ωB97X-D3(BJ) gives SnCl₂ + Si₂H₆ → Sn(SiH₃)Cl + SiH₃Cl (silylation, gas phase) a Sn-Si distance (new bond in the first product) of 2.61 Å, a Sn-Si Mayer bond order (new bond in the first product) of 0.94, a Hirshfeld charge on the Sn in the first product of 0.34 e, a Si-Cl distance (new bond in the second product) of 2.05 Å, a Si-Cl Mayer bond order (new bond in the second product) of 1.13 and a Hirshfeld charge on the Si in the second product of 0.34 e.

PBE0-D3(BJ) predicts that gaseous Sn(SiH3)4 has a Sn-Si distance (centre to ligand) of 2.565 Å, an intrinsic atomic orbital charge on the central Sn of 0.08 e and a Bader charge on the central Sn of 0.15 e.

ωB97X-D3(BJ) gives the gas-phase silylation SnCl4 + SiH2Cl2 → Sn(SiHCl2)Cl3 + HCl a Sn-Si distance (new bond in the first product) of 2.53 Å, a Sn-Si Mayer bond order (new bond in the first product) of 0.84, a Hirshfeld charge on the Sn in the first product of 0.43 e, a H-Cl distance (new bond in the second product) of 1.28 Å and a H-Cl Mayer bond order (new bond in the second product) of 0.99.

ωB97X-D3(BJ) predicts that gaseous Sn(SiCl3)Cl3 (name: trichloro(trichlorosilyl)tin) has a Sn-Si distance of 2.525 Å, a Sn-Cl distance (center to ligand) of 2.295 Å, a Cl-Sn-Cl angle of 107 degrees and a Cl-Sn-Si angle of 112 degrees.